Q: What does r2SCAN+rVV10 give for a neutral K interstitial in KCrS2 [R3m] (28-atom cell, from the pure elements)?
A: The formation energy is 2.42 eV.

Task: estimate the MACE-MPA-0+D3(BJ) (machine-learned potential) result for a neutral Cs vacancy (15-fold site) in Cs2SbSnH [P-1] (30-atom cell, from the pure elements).
Answer: formation energy 1.53 eV

Task: estimate the DFT-r2SCAN result for a neutral tellurium monovacancy (site 1 of 3) in Sb2STe2 [#2] (30-atom cell, chemical potentials of the pure elements) (remark: doubtful: it includes the strain energy of another functional's geometry).
Answer: formation energy 1.10 eV

Q: What does DFT-r2SCAN give for a neutral magnesium monovacancy in Mg-Rh compound Mg2Rh [#139] (Mg-rich case, periodic cell with 27 atoms) (remark: doubtful)?
A: The formation energy is 2.35 eV.